{"compound": "Ba2CaWO6", "space_group": "Fm-3m", "system": "(110) surface, 5.9 Å film", "method": "DFT-PBEsol", "ionization potential [eV]": 4.96}
{"compound": "In2GaAsSb2", "space_group": "I-4m2", "system": "(100) surface, 11.0 Å film", "method": "mBEEF", "ionization potential [eV]": 4.86}
{"compound": "InGaSSe", "space_group": "Cm, No. 8", "system": "sheet, 3 layers", "method": "r²SCAN+D4", "remark": "doubtful", "ionization potential [eV]": 5.71}
{"compound": "VSe2", "system": "I-for-Se substitution (I(Se)) in a sheet, 12.5% I", "method": "HISS", "remark": "doubtful", "ionization potential [eV]": 6.23}